Simulation summary

At the r2SCAN level, AgBaGe2Mg in I-4m2 shows a nearest neighbours (Ge–Ge) of 2.55 Å, a nearest neighbours (Ag–Ge) of 2.76 Å, a nearest neighbours (Mg–Ge) of 2.76 Å and a nearest neighbours (Ba–Ge) of 3.48 Å. According to r2SCAN, ClFNa6O8S2 in Fm-3m has a bulk modulus of 47 GPa. According to r2SCAN, HfO4Sn in I-4m2 has a hole mass (in the ab plane) of 3.5 m_e and a hole mass (along c) of 4.1 m_e. According to r2SCAN, In5Pd3Y2 in Cmc21 has a mean Bader basin volume (Y) of 16.7 Å³, a mean Bader basin volume (Pd) of 23.4 Å³ and a mean Bader basin volume (In) of 22.3 Å³. At the r2SCAN+rVV10 level, (H3O)C2O2Cl2F·5H2O in P-1 shows a formation energy of -1.03 eV/atom. At the r2SCAN level, NbRu3 in P63/mmc shows a shear modulus of 92.4 GPa, a Young's modulus of 250 GPa, a Poisson ratio of 0.35, a density of 11.3 g/cm³, a hydrostatic bulk modulus of 286 GPa and a universal anisotropy index of 0.43. According to HSE06, AgBr6Fr2Pm in Fm-3m (remark: 4f levels left out) has a calculated band gap of 4.53 eV. At the r2SCAN level, AgCaIn in P-62m shows a width of hyperbolic range of 0.00 eV and a mean interband ε2 from 800 to 2500 nm of 35. At the r2SCAN+rVV10 level, AuF4Pb in P-1 shows an electron effective mass of 1.70 m_e. According to r2SCAN, Y3IrPtIn3 in P-6 has a colour CIELAB (L*) of 79, a colour CIELAB (a*) of 0.00, a colour CIELAB (b*) of 4 and a colour CIELAB (C*) of 4. At the r2SCAN+rVV10 level, As3Mg2PSn2 in C2 shows an electron mass (at 10° from a) of 0.11 m_e, an electron mass (along b) of 0.12 m_e and an electron mass (at 10° from the normal to the ab plane) of 0.13 m_e. At the r2SCAN level, CuPt2 in Pnma shows a states at the Fermi level of 0.75 per eV per atom.